According to r2SCAN meta-GGA, Ba2O4Zr (No. 139) (on the lattice of Ba2AlO4) has a calculated band gap of 3.71 eV.